Within DFT (r2SCAN), TiNi4Ge in C2/m is found to have an average interband dielectric loss factor ε″ over the 800–2500 nm band of 37.